{"compound": "AlN", "system": "Zr-vacancy pair (Zr_Al–V_N), charge 0, spin 1, about Cs symmetry, nucleus: Al with 4 N at 1.87 to 1.90 Å, 5.31 Å from the atom with the most spin, mean of 2 alike", "method": "HSE06", "remark": "rough, as it's sensitive to the k-mesh; the isotropic part lacks core polarization", "isotropic ²⁷Al HFCC [MHz]": 5.97, "²⁷Al anisotropic hyperfine constant b (A∥ = a + 2b) [MHz]": 0.87}
{"compound": "corundum (Al₂O₃)", "system": "F-Zr pair (F_O–Zr_Al), charge -1, spin 1/2, about C1 symmetry, nucleus: Al with 1 F at 1.73 Å and 5 O at 1.88 to 1.98 Å, 3.1 Å from the atom with the most spin", "method": "PBEsol on HSE06 geometries", "remark": "the isotropic part lacks core polarization", "isotropic ²⁷Al HFCC [MHz]": 20.3, "²⁷Al anisotropic hyperfine constant b (A∥ = a + 2b) [MHz]": 3.25}